## Si(100)-(2×1), with one Cl on each dimer atom versus amorphous HfO2 with 6.7 OH per nm², initial uptake of MoO2Cl2 after the inhibitor butanethiol (100 Pa; a layer with a one-molecule gap in each cell wherever it stays), precursor at 10 Pa
transition-state theory on r²SCAN+rVV10 (no better than guessing on published processes) results
remark: this method missed its lab check on sticking probabilities; first steps on ideal surfaces, not a film's selectivity; one patch of a glass that a learned potential made; the limits are for a further step that takes 1 s or no time; this approach missed its lab check on selectivity
lower-bound log10 uptake selectivity (rate on Cl-terminated Si over rate on HfO2) at 250 °C: -14.1
upper limit at 250 °C of log10(uptake rate on Cl-terminated Si / uptake rate on HfO2): -7.6